Calculated properties

Ta3Hf2V3C8 (Pm, #6), biaxially strained by +1% in the (100) plane / PET-OMAD-S (machine-learned potential) / ΔE vs. the undeformed cell: 3.721 meV atom⁻¹ / avg. in-plane stress (+ = tension): 5.705 GPa
TiGa2O5 (C2/c, #15), -0.8% uniaxial strain parallel to [010] / PET-MAD-S 1.6 (machine-learned potential) / ΔE vs. the undeformed cell: 0.566 meV atom⁻¹ / uniaxial tensile stress (negative in compression): -2.151 GPa
LiNaAs2Se4 (Cm, #8), +1% uniaxial strain parallel to [010] / PBEsol / calculated band gap Eg: 0.51 eV
MoSe2, sheet, on the lattice of MoS2 / Stillinger-Weber (force field) / lowest optical-branch frequency at the BZ center (negative for an imaginary mode): 167.7 cm^-1